Simulation summary

| Crystal | Space group | System | Method | Remark | Result |
|---|---|---|---|---|---|
| Li2 Pt1 | P6/mmm, #191 | r2SCAN-relaxed structure | r²SCAN | the lattice has imaginary phonons at 295 K in one or more functionals | product ρλ of resistivity and mean free path (constant mean free path, along a) 26.2 ×10⁻¹⁶ Ω m²; product ρλ of resistivity and mean free path (constant mean free path, along c) 6.70 ×10⁻¹⁶ Ω m²; product ρλ of resistivity and mean free path (constant mean free path, from the conductivity's mean over directions) 13.3 ×10⁻¹⁶ Ω m² |
| B2 Co1 Mo2 | Immm, #71 | - | r²SCAN | not checked against measurements | product ρλ of resistivity and mean free path (constant mean free path, along a) 10.3 ×10⁻¹⁶ Ω m²; product ρλ of resistivity and mean free path (constant mean free path, along b) 8.56 ×10⁻¹⁶ Ω m²; product ρλ of resistivity and mean free path (constant mean free path, along c) 13.9 ×10⁻¹⁶ Ω m²; product ρλ of resistivity and mean free path (constant mean free path, averaged over directions) 10.5 ×10⁻¹⁶ Ω m² |
| famatinite Cu₃SbS₄ | - | r2SCAN-relaxed structure | LAK | its Fermi surface is small, so slight doping could change this greatly; it has a gap, or nearly one, in some functional, so may be no metal | product ρλ of resistivity and mean free path (constant mean free path, along a) 235 ×10⁻¹⁶ Ω m²; product ρλ of resistivity and mean free path (constant mean free path, along c) 290 ×10⁻¹⁶ Ω m²; product ρλ of resistivity and mean free path (constant mean free path, from the conductivity's mean over directions) 251 ×10⁻¹⁶ Ω m² |
| Fe2P-type dipalladium silicide | - | - | RPBE | not checked against measurements; the phonons aren't converged | product ρλ of resistivity and mean free path (constant mean free path, along a) 22.1 ×10⁻¹⁶ Ω m²; product ρλ of resistivity and mean free path (constant mean free path, along c) 14.3 ×10⁻¹⁶ Ω m²; product ρλ of resistivity and mean free path (constant mean free path, averaged over directions) 18.7 ×10⁻¹⁶ Ω m² |
| ZrAu3 | Pmmn | r2SCAN structure, axes a < c < b | LAK | - | product ρλ of resistivity and mean free path (constant mean free path, along a) 16.9 ×10⁻¹⁶ Ω m²; product ρλ of resistivity and mean free path (constant mean free path, along b) 9.44 ×10⁻¹⁶ Ω m²; product ρλ of resistivity and mean free path (constant mean free path, along c) 19.8 ×10⁻¹⁶ Ω m²; product ρλ of resistivity and mean free path (constant mean free path, from the conductivity's mean over directions) 13.9 ×10⁻¹⁶ Ω m² |
| Ge3 Pt1 Sr1 | I4mm, #107 | r2SCAN-relaxed structure | r²SCAN | - | product ρλ of resistivity and mean free path (constant mean free path, along a) 16.4 ×10⁻¹⁶ Ω m²; product ρλ of resistivity and mean free path (constant mean free path, along c) 20.4 ×10⁻¹⁶ Ω m²; product ρλ of resistivity and mean free path (constant mean free path, from the conductivity's mean over directions) 17.6 ×10⁻¹⁶ Ω m² |
| dichromium boride | I4/mcm, #140 | r2SCAN-relaxed structure | GGA-PBEsol | the lattice has imaginary phonons at 295 K in one or more functionals | product ρλ of resistivity and mean free path (constant mean free path, along a) 10.7 ×10⁻¹⁶ Ω m²; product ρλ of resistivity and mean free path (constant mean free path, along c) 5.27 ×10⁻¹⁶ Ω m²; product ρλ of resistivity and mean free path (constant mean free path, from the conductivity's mean over directions) 7.98 ×10⁻¹⁶ Ω m² |
| Cr3Si-type Mo₃Al | - | - | RPBE | not checked against measurements | product ρλ of resistivity and mean free path (constant mean free path) 14.6 ×10⁻¹⁶ Ω m² |
| LiSr2Ge3 | Fddd | r2SCAN structure, axes a < b < c | r²SCAN | its Fermi surface is small, so slight doping could change this greatly | product ρλ of resistivity and mean free path (constant mean free path, along a) 211 ×10⁻¹⁶ Ω m²; product ρλ of resistivity and mean free path (constant mean free path, along b) 112 ×10⁻¹⁶ Ω m²; product ρλ of resistivity and mean free path (constant mean free path, along c) 251 ×10⁻¹⁶ Ω m²; product ρλ of resistivity and mean free path (constant mean free path, from the conductivity's mean over directions) 170 ×10⁻¹⁶ Ω m² |
| P1 Pt1 Sc1 | Pnma, #62 | r2SCAN-optimized geometry with lattice parameters b < a < c | r2SCAN + SOC | its Fermi surface is small, so slight doping could change this greatly | product ρλ of resistivity and mean free path (constant mean free path, along a) 196 ×10⁻¹⁶ Ω m²; product ρλ of resistivity and mean free path (constant mean free path, along b) 150 ×10⁻¹⁶ Ω m²; product ρλ of resistivity and mean free path (constant mean free path, along c) 203 ×10⁻¹⁶ Ω m²; product ρλ of resistivity and mean free path (constant mean free path, from the conductivity's mean over directions) 180 ×10⁻¹⁶ Ω m² |
| C2 W1 Y1 | Pnma, #62 | r2SCAN-optimized geometry with lattice parameters b < a < c | r²SCAN | - | product ρλ of resistivity and mean free path (constant mean free path, along a) 34.2 ×10⁻¹⁶ Ω m²; product ρλ of resistivity and mean free path (constant mean free path, along b) 17.1 ×10⁻¹⁶ Ω m²; product ρλ of resistivity and mean free path (constant mean free path, along c) 19.8 ×10⁻¹⁶ Ω m²; product ρλ of resistivity and mean free path (constant mean free path, from the conductivity's mean over directions) 21.7 ×10⁻¹⁶ Ω m² |
| MgZr2 | R-3m | r2SCAN structure | r2SCAN + SOC | - | product ρλ of resistivity and mean free path (constant mean free path, along a) 14.8 ×10⁻¹⁶ Ω m²; product ρλ of resistivity and mean free path (constant mean free path, along c) 99.4 ×10⁻¹⁶ Ω m²; product ρλ of resistivity and mean free path (constant mean free path, from the conductivity's mean over directions) 20.6 ×10⁻¹⁶ Ω m² |